Calculated properties

Formula, Symmetry, Theory, Remark, Formation enthalpy [eV/atom], experiment
Mg3WAu12, "P4/mmm, no. 123", HSE06, doubtful: it includes the strain energy of another functional's geometry, -0.08, -
Cs2PdTeO6, P-3m1, revTPSS, -, -1.17, -
CrVO4-type aluminum orthophosphate, -, GGA-PBEsol, doubtful: two programs disagree under PBEsol, -2.60, "AlPO4 (phase not stated): formation enthalpy -1733.8 kJ/mol (single crystal, 298 K)"
K4Cd4As2BiSb, "I4mm, no. 107", OFR2, doubtful: it includes the strain energy of another functional's geometry, -0.43, -
Sr2Ti2O5, "P4/mmm, no. 123", HSE06, -, -2.99, -
Nb3Si5C8, "P3m1, no. 156", HSE06, doubtful: it includes the strain energy of another functional's geometry, 0.03, -
Pb3MgTeSSe2, "C2/m, no. 12", r²SCAN, -, -0.75, -
CoVAl, I4mm, revTPSS, -, -0.32, -
MgBeHg4S6, Cm, r²SCAN, -, -0.59, -
MnFe2Ge3, Cmmm, LDA, -, -0.22, -
BiFeO3, R-3c, rSCAN, doubtful: it includes the strain energy of another functional's geometry, -1.41, -
Ta3C2, "Cmcm, no. 63", AM05, doubtful: it includes the strain energy of another functional's geometry, -0.50, -
Zr5Cu2In, I4/mmm, SCAN+rVV10, doubtful: it includes the strain energy of another functional's geometry, -0.25, -
Ag4SeF2, "P2/m, no. 10", MS-B86bl, doubtful: it includes the strain energy of another functional's geometry, -0.46, -
CaPt3Si2, "P6/mmm, no. 191", r²SCAN+rVV10, doubtful: it includes the strain energy of another functional's geometry, -0.90, -
NiAgAs, "F-43m, no. 216", RPA@r²SCAN, doubtful: it includes the strain energy of another functional's geometry, 0.10, -